{"compound": "SrAu2Zn3 intermetallic", "space_group": "#191", "method": "r2SCAN", "states at the Fermi level per eV per atom of its element (Sr 4d)": 0.64, "states at the Fermi level per eV per atom of its element (Au 5d)": 0.067, "states at the Fermi level per eV per atom of its element (Zn 3d)": 0.007}